DFT results

compound	space group	theory	elastic Debye temperature [K]
BaLuTe2Cl	P4/mmm	r²SCAN	207.6